- SiO2(101) surface (α-cristobalite) bearing 4.9 OH/nm² as single silanols, reaction O-Hf(NEtMe)3* + OH → O-Hf(NEtMe)2(OH)* + NEtMe (ligand's substitution by a radical; following O-H* + Hf(NEtMe)4 → O-Hf(NEtMe)3* + HNEtMe; the grafted Hf is bonded to one O and one OH of the surface), cell cross-section 1.63 nm² parallel to the surface: r²SCAN+rVV10 Hf-O bond length of the newly formed bond in the product 2.01 Å
- amorphous HfO2 with 6.7 OH per 100 Å² of surface, reaction OH* + tBuCOOH → O2CtBu* + H2O (tBuCOOH = pivalic acid), cell footprint 1.19 nm²: r²SCAN+rVV10 (remark: one patch of a glass that a learned potential made; other bonds change too) length of the new Hf-O bond in the product 2.24 Å